Calculated properties

At the r2SCAN level, Ba5Al5Bi [P-6m2] shows an ε1 at 633 nm of 2.4 and an imaginary part of the dielectric function at 633 nm of 17. According to r2SCAN, Sc7C5 [C2/m] has an ε1 at 633 nm of 11 and an imaginary part of the dielectric function at 633 nm of 11. According to r2SCAN, Y3MgZn8 [R3m] has an ε1 at 633 nm of -15 and an imaginary part of the dielectric function at 633 nm of 22. According to r2SCAN, Zr3NbRu4 [Pmmm] has an ε1 at 633 nm of 8.0 and an imaginary part of the dielectric function at 633 nm of 26. At the r2SCAN level, CaPd2Zn9 [I4_1/amd] shows an ε1 at 633 nm of -16 and an imaginary part of the dielectric function at 633 nm of 18. According to r2SCAN, LaMgPd4Sn2 [R-3m] has an ε1 at 633 nm of -5.7 and an imaginary part of the dielectric function at 633 nm of 7.3. At the r2SCAN level, Ca3Rh2Pd2As4 [P-3m1] shows an ε1 at 633 nm of 0.11 and an imaginary part of the dielectric function at 633 nm of 11. According to r2SCAN, Ca2CuAl7 [P-4m2] has an ε1 at 633 nm of 5.7 and an imaginary part of the dielectric function at 633 nm of 32. At the r2SCAN level, Y5Cu2Bi [I4/mcm] shows an ε1 at 633 nm of -4.3 and an imaginary part of the dielectric function at 633 nm of 12. According to r2SCAN, Y2Ni2Pt [Immm] has an ε1 at 633 nm of -0.56 and an imaginary part of the dielectric function at 633 nm of 22. According to r2SCAN+rVV10, AuSiTe [C2/m] has an ε1 at 633 nm of 6.4 and an imaginary part of the dielectric function at 633 nm of 11. At the r2SCAN level, BaPd6Al12 [R-3m] shows an ε1 at 633 nm of -0.69 and an imaginary part of the dielectric function at 633 nm of 25. According to r2SCAN, NiRhZn2 [P4/mmm] has an ε1 at 633 nm of -4.3 and an imaginary part of the dielectric function at 633 nm of 20. At the r2SCAN level, Au5Zn3In [P6_3/mcm] shows an ε1 at 633 nm of -19 and an imaginary part of the dielectric function at 633 nm of 16. According to r2SCAN, Ca2Mg3Au9 [C222] has an ε1 at 633 nm of -11 and an imaginary part of the dielectric function at 633 nm of 19. According to r2SCAN, ZrCo3B2 [R-3m] has an ε1 at 633 nm of -2.3 and an imaginary part of the dielectric function at 633 nm of 27.